Simulation summary

GaVO4 (gallium orthovanadate) (space group P2/c)
functional: PBEsol
remark: doubtful
hole conductivity effective mass (directional harmonic mean): 1.026 m_0

Pb4GeSe3Te2 (space group R-3m), lattice fixed to that of Pb4SnSe3Te2
functional: LDA
remark: doubtful
hole conductivity effective mass (directional harmonic mean): 0.107 m_0